Calculated properties

Si-site Sn at the Σ11 symmetric tilt grain boundary with (113) boundary plane and [1-10] tilt axis in fluorite CoSi2, substituting on the most compressed Si site, one solute atom per 0.94 nm²
functional: DFT-r2SCAN
remark: not checked against measurements
segregation energy relative to a substitutional site in bulk CoSi2 (negative = favorable segregation): 0.74 eV